First-principles data

| crystal | symmetry | system | theory | remark | result |
|---|---|---|---|---|---|
| α-cristobalite SiO₂(101) with 4.9 Q³ silanols/nm² | - | O atom (in Cl2H2O2V; bonded to H and V; accepting an H bond from O; one of 2 alike) of the adsorbed product of the step O-VOCl2* + H2O → O-VCl2(OH)2* (earlier: VOCl3 binds at O-H and loses Cl as HCl), surface coverage 0.61 nm⁻² | r2SCAN ΔSCF on r2SCAN+rVV10 geometries | not checked against measurements; the product may have lower forms | O 1s binding energy shift relative to O bonded to V in gas-phase VOCl₃ -1.00 eV; initial-state contribution to the oxygen 1s chemical shift from oxygen bonded to vanadium in VOCl₃ vapour -0.82 eV; core-hole screening part of the O 1s CLS relative to O bonded to V in an isolated VOCl₃ molecule -0.18 eV |
| indium gallium oxide (amorphous, 1 In per 5 Ga) | - | O atom (neighbours Ga at 1.83 Å (which has 4 O), Ga at 1.86 Å (4 O), In at 2.07 Å (5 O)), quenched structure 6, no defects | LAK ΔSCF on r2SCAN geometries | not checked against measurements; a learned potential made the glass | O 1s core-level binding energy shift relative to the O average in the defect-free film -0.06 eV |
| hydroxylated hexagonal La2O3(0001), with 10.0 OH per nm² | - | O atom (in C2H6AlO; bonded to H and Al, and to La of the surface; accepting 2 H bonds from O) of the adsorbed product of the step O-AlEt2* + H2O → O-AlEt(OH)* + C2H6 (earlier: AlEt3 monomer binds at O-H and loses Et as C2H6), coverage 0.83 per nm² | r2SCAN ΔSCF on r2SCAN+rVV10 geometries | its lab check passed, but had no case like this; one of several forms of this termination; the surface is metastable, as it has a lower form; the substrate's O line converged slowly; the product may have lower forms; a little less sure, as it converged slowly | EB(O 1s) − EB(substrate O 1s) 3.85 eV; final-state contribution to the O 1s core-level shift relative to the substrate peak 2.02 eV |
| bare amorphous Al2O3 | - | O atom (bonded to C, and to Al of the surface) of intact adsorbed acetic acid, coverage 0.90 per nm² | r2SCAN ΔSCF on r2SCAN+rVV10 geometries | not checked against measurements; one small patch, and a learned potential made the glass; at best metastable, as a reacted form is lower | O 1s binding energy shift relative to O bonded to C in gas-phase AcOH 1.22 eV; initial-state contribution to the oxygen 1s chemical shift from oxygen bonded to carbon in AcOH vapour 2.45 eV; core-hole screening part of the O 1s CLS relative to O bonded to C in an isolated AcOH molecule -1.23 eV |
| clean In₀.₅Ga₀.₅As(110) | - | O atom (bonded to H and C; donating an H bond to O) of intact adsorbed acetylacetone (enol), surface coverage 0.69 nm⁻² | HSE06 ΔSCF on r2SCAN+rVV10 geometries | not checked against measurements; the alloy is an ordered stand-in; less sure, as electrons probably drifted into a level that the hole pulls down | oxygen 1s core-level binding-energy shift relative to O bonded to H and C in gaseous Hacac -0.10 eV |
| h-BN | P63/mmc | O on N's site next to O on N's site, at the measured lattice, charge 0, atom: O with 2 B at 1.38 Å, part of the defect | r2SCAN ΔSCF | such values missed their lab check | O 1s core-level binding energy shift relative to substitutional O on the N site in charge state +1 -3.76 eV; initial-state contribution to the O 1s core-level shift relative to substitutional O on the N site in charge state +1 -3.95 eV; core-hole screening contribution to the O 1s binding-energy shift with respect to substitutional O_N with charge +1 0.19 eV |
| clean Cu(111) surface | - | O atom (bonded to C and Si; one of 2 alike) of intact adsorbed Si(OMe)4, surface coverage 1.14 nm⁻² | r2SCAN ΔSCF on r2SCAN+rVV10 geometries | not checked against measurements; the hole is probably overscreened in this small cell | core-level O 1s binding-energy shift (relative to O bonded to C and Si in gaseous Si(OMe)4, after adding the adsorbate-free surface's work function) 0.02 eV; final-state (screening) part of the O 1s shift (relative to O bonded to C and Si in gaseous Si(OMe)4, after adding the adsorbate-free surface's work function) -1.48 eV |
| o-Hf₀.₅Zr₀.₅O₂(100)/a-SiO₂ heterostructure | - | O atom (bonded to 1 Si at 1.58 Å and 1 Hf at 2.06 Å with an angle of 98°; 5.4 Å from the defect's centre; 0.6 Å into the amorphous SiO2 from the interface) at an O vacancy with added H (charge -1; 0.3 Å into the amorphous SiO2 from the interface) in a stack | PBEsol ΔSCF on HSE06 geometries | atoms' shifts narrowly missed their lab check; one small model of the interface; the alloy is an ordered stand-in; atoms move off their sites; includes this model's interface dipole | O 1s core-level binding-energy shift relative to the mean line inside the defect-free orthorhombic Hf₀.₅Zr₀.₅O₂ -0.32 eV; initial-state contribution to the O 1s core-level shift, referenced to the mean line in defect-free orthorhombic Hf₀.₅Zr₀.₅O₂ -1.11 eV; total minus initial-state O 1s binding-energy shift, both referenced to the average inside orthorhombic Hf₀.₅Zr₀.₅O₂ without the defect 0.79 eV |